Simulation summary

[DD-PBE0 on HSE06 geometries] m-hafnium(IV) oxide, N dopant on an O site, charge +2, spin 1/2, on the O site with 3 Hf at a mean 2.08 Å, about C1 symmetry, nucleus: Hf with 7 O at 2.03 to 2.26 Å, 3.09 Å from the atom with the most spin (remark: the isotropic part lacks core polarization): isotropic hyperfine coupling constant of ¹⁷⁷Hf = 24.9 MHz, axial part (A∥ − A_iso)/2 of the ¹⁷⁷Hf hyperfine tensor = 2.65 MHz